{"formula": "CaMgRu2O6", "sg": "P312", "xc": "HSEsol", "remark": "not the ground state; doubtful", "G_Hill [GPa]": 55.49, "modulus of elasticity (Hill average) [GPa]": 145.4, "Γ-point frequency of the computational cell's topmost phonon branch [cm-1]": 720.4, "mixing enthalpy with respect to P6322 CaRuO₃ and P6322 MgRuO₃ [meV/atom]": -61.70, "polycrystalline Poisson's ratio ν (Hill average)": 0.310, "longitudinal sound velocity vl (polycrystalline) [km s⁻¹]": 6.290}
{"formula": "AlCuPtTi", "sg": "F4̄3m", "case": "(110) facet, 8.6 Å film", "xc": "PBEsol", "γ_surf [J/m²]": 1.89}